Simulation summary

Within DFT (PBEsol), grain-boundary diffusion of Rh along the (10-11)[1-210] symmetric tilt boundary of hcp Ru (remark: the same calculation in r2SCAN missed its lab check) is found to have a ΔE_sub of Rh relative to the most stable Rh state there of 0.00 eV and an E(Rh_Ru + V_Ru pair) − E(most stable Rh state there) of 2.03 eV.